Simulation summary

low quartz (SiO2), S at the O position neighboring the Cu interstitial, charge 0, spin 1/2, about C1 symmetry by hybrid DFT (HSE06) (remark: this charge is never the stable one) → combined contribution of all copper atoms to the net spin magnetisation 0.31 electrons, combined contribution of all oxygen atoms to the net spin magnetisation 0.23 electrons, combined contribution of all sulfur atoms to the net spin magnetisation 0.23 electrons, combined contribution of all silicon atoms to the net spin magnetisation 0.23 electrons
hydroxylated (-111) surface of monoclinic HfO2 with 2.3 terminal and 2.3 bridging OH groups per nm², Ti atom (bonded to 4 F, and to 2 O of the surface) of intact adsorbed TiF4, coverage 0.76 per nm² by HSE06 ΔSCF on r²SCAN+rVV10 geometries (remark: not checked against measurements; less sure, as electrons probably drifted into a level that the hole pulls down; less sure for a transition metal in a compound) → E_B(Ti 2p3/2) − E_B(Ti 2p3/2 of Ti bonded to 4 F in gas-phase TiF4) -2.98 eV